When zincblende MgSe is calculated with PBEsol, with HSE06's band energies, the acoustic-phonon contribution to the hole resistivity, to the nearest 5% is 20 %, the hole momentum relaxation time is 13 fs, the hole mobility μh along the most favorable axis, calculated with full matrix elements is 17 cm² V⁻¹ s⁻¹, the abs(S) at nh = 10¹⁸ cm⁻³ (same model) is 540 uV/K, the m*_DOS,h (HSE06 bands) is 2.15 m_e and the p-type weighted mobility μp(md*/m0)^(3/2) is 54 cm² V⁻¹ s⁻¹.
When c-BP is calculated with PBEsol, with HSE06's band energies, the acoustic-phonon contribution to the hole resistivity, to the nearest 5% is 55 %, the hole momentum relaxation time is 270 fs, the hole mobility μh along the most favorable axis, calculated with full matrix elements is 1100 cm² V⁻¹ s⁻¹, the abs(S) at nh = 10¹⁸ cm⁻³ (same model) is 440 uV/K, the m*_DOS,h (HSE06 bands) is 0.92 m_e and the p-type weighted mobility μp(md*/m0)^(3/2) is 940 cm² V⁻¹ s⁻¹.
We ran PBEsol, with HSE06's band energies on ordered Mg0.5Cd0.5SnP2 (space group I-4, No. 82) and found that its acoustic-phonon contribution to the hole resistivity, to the nearest 5% is 15 %, its hole momentum relaxation time is 54 fs, its hole mobility μh along the tetragonal, trigonal or hexagonal c axis is 190 cm² V⁻¹ s⁻¹, its hole mobility μh along the most favorable axis, calculated with full matrix elements is 190 cm² V⁻¹ s⁻¹, its abs(S) at nh = 10¹⁸ cm⁻³ (same model) is 430 uV/K and its m*_DOS,h (HSE06 bands) is 0.67 m_e.
We ran PBEsol, with HSE06's band energies on ordered Rb0.5Na0.5TaO3 (space group P4/mmm, No. 123) and found that its acoustic-phonon contribution to the hole resistivity, to the nearest 5% is 10 %, its hole momentum relaxation time is 6 fs, its hole mobility μh along the tetragonal, trigonal or hexagonal c axis is 5 cm² V⁻¹ s⁻¹, its hole mobility μh along the most favorable axis, calculated with full matrix elements is 5 cm² V⁻¹ s⁻¹, its abs(S) at nh = 10¹⁸ cm⁻³ (same model) is 710 uV/K and its m*_DOS,h (HSE06 bands) is 7.73 m_e.